With r²SCAN, we obtain for ruthenium impurity atoms dissolved in tetragonal IrO2 in P4_2/mnm, no. 136 (Δμi ≤ 0 and vacancy E_f ≥ 0 as the only bounds on the rich limits, no limits from other compounds) (remark: this method missed its lab check; this route is in doubt) an equilibrium activation energy of diffusion by Ir vacancies, from its most stable site (Ir-rich) of 8.60 eV and an equilibrium activation energy of diffusion by Ir vacancies, from its most stable site (O-rich) of 5.74 eV.